Simulation summary

Crystal, Case, Theory, Remark, Core-level O 1s binding-energy shift (relative to its element's mean in the defect-free film) [eV]
"InGaZnO₄ (amorphous, low density, 5.24 g/cm³)", "O atom (neighbours Zn at 1.90 Å (which has 4 O), In at 2.08 Å (4 O), Zn at 2.16 Å (4 O), In at 2.23 Å (5 O); 3.98 Å from the defect) at an O vacancy (charge +2; the missing O was bonded to 3 In and 1 Zn; nearest metals In at 2.4 Å, In at 2.6 Å, Zn at 2.8 Å, In at 3.2 Å and Zn at 3.3 Å)", r2SCAN ΔSCF, "not checked against measurements; a learned potential made the glass; includes a lasting rearrangement of the glass; without the cell's charged background, about 0.2 eV higher per unit of positive charge", -0.12